Calculated properties

Formula  Case  Theory  Remark  √(C_33^D/ρ) [km/s]
wurtzite GaN with Sc on 16.7% of the cation sites  (0001) film at +2% biaxial strain, one quasi-random Ga40Sc8N48 cell  r2SCAN  not checked against measurements  7.30
wurtzite GaN with In on 33.3% of the cation sites  (0001) film at -2% biaxial strain, one quasi-random Ga32In16N48 cell  LDA  not checked against measurements  7.45
wurtzite Al0.67Sc0.33N containing 16.7 at.% boron relative to total cations  (0001) thin film under -2% biaxial strain, one quasirandom Al24Sc16B8N48 supercell  PBEsol  not checked against measurements  8.50
wurtzite Al0.75Sc0.25N containing 8.33 at.% gallium relative to total cations  cell and ions relaxed to zero stress, single Al32Sc12Ga4N48 SQS cell  LDA  -  8.85
wurtzite AlN containing 16.7 at.% gadolinium relative to total cations  (0001) thin film under 0% biaxial strain, one quasirandom Al40Gd8N48 supercell  PBEsol  not checked against measurements  8.20
wurtzite ZnO with gallium substituted on 4.17% of cation sites and a compensating cation-vacancy concentration of 2.08% of cation sites  cell and ions relaxed to zero stress, single Zn45Ga2O48 SQS cell  PBEsol  not checked against measurements  6.19
wurtzite Al0.75Sc0.25N containing 8.33 at.% boron relative to total cations  (0001) thin film under +3% biaxial strain, one quasirandom Al32Sc12B4N48 supercell  PBEsol  not checked against measurements  8.52
wurtzite AlN with Si on 6.25% of the cation sites and compensating vacancies on 2.08% of the cation sites  (0001) film at -1% biaxial strain, one quasi-random Al44Si3N48 cell  r2SCAN  not checked against measurements  11.31
wurtzite GaN with Ge on 18.8% of the cation sites and compensating vacancies on 6.25% of the cation sites  stress-free, one quasi-random Ga36Ge9N48 cell  HSE06  not checked against measurements  7.84
wurtzite-phase Al0.75Sc0.25N in which arsenic occupies 4.17% of the anion positions  cell and ions relaxed to zero stress, single Al36Sc12N46As2 SQS cell  LDA  -  9.10
wurtzite AlN containing 33.3 at.% gadolinium relative to total cations  (0001) thin film under +3% biaxial strain, one quasirandom Al32Gd16N48 supercell  r2SCAN+rVV10  not checked against measurements  6.84
wurtzite Al0.75Sc0.25N with charge-compensating vacancies on 2.08% of cation sites and 2.08% of N sites  cell and ions relaxed to zero stress, single Al35Sc12N47 SQS cell  LDA  -  8.60
wurtzite AlN with Hf on 6.25% of the cation sites and compensating vacancies on 2.08% of the cation sites  stress-free, one quasi-random Al44Hf3N48 cell  r2SCAN  -  9.62
wurtzite GaN co-doped with Sr (8.33% of cation sites) and Ti (8.33% of cation sites)  cell and ions relaxed to zero stress, single Ga40Sr4Ti4N48 SQS cell  r2SCAN+rVV10  not checked against measurements  7.39
wurtzite Al0.67Sc0.33N with germanium substituted on 18.8% of cation sites and a compensating cation-vacancy concentration of 6.25% of cation sites  cell and ions relaxed to zero stress, single Al20Sc16Ge9N48 SQS cell  LDA  -  7.75
wurtzite AlN  (0001) film at 0% biaxial strain  r2SCAN+rVV10  not checked against measurements  11.21
hexagonal wurtzite Al0.67Sc0.33N having Mg on 6.25% of its cation sites and compensating vacancies on 2.08% of its N sites  cell and ions relaxed to zero stress, single Al29Sc16Mg3N47 SQS cell  PBEsol  -  8.17
wurtzite ZnO with Mg on 50% of the cation sites  stress-free, one quasi-random Zn24Mg24O48 cell  r2SCAN+rVV10  not checked against measurements  7.08
wurtzite AlN with B on 8.33% of the cation sites, with the dopants confined to every second basal plane  stress-free, Al44B4N48 cell  HSE06  -  11.32
wurtzite AlN with Be on 8.33% of the cation sites and Ti on 8.33% of the cation sites  stress-free, one quasi-random Al40Be4Ti4N48 cell  r2SCAN+rVV10  -  10.41
wurtzite ZnO containing 25 at.% beryllium relative to total cations  (0001) thin film under 0% biaxial strain, one quasirandom Zn36Be12O48 supercell  r2SCAN+rVV10  not checked against measurements  7.01
wurtzite Al0.75Sc0.25N with zirconium substituted on 6.25% of cation sites and a compensating cation-vacancy concentration of 2.08% of cation sites  (0001) thin film under -2% biaxial strain, one quasirandom Al32Sc12Zr3N48 supercell  LDA  not checked against measurements  8.69
wurtzite AlN with Zn on 8.33% of the cation sites and Ge on 8.33% of the cation sites  stress-free, one quasi-random Al40Zn4Ge4N48 cell  r2SCAN  -  10.26
wurtzite GaN containing 16.7 at.% lutetium relative to total cations  cell and ions relaxed to zero stress, single Ga40Lu8N48 SQS cell  r2SCAN  not checked against measurements  6.67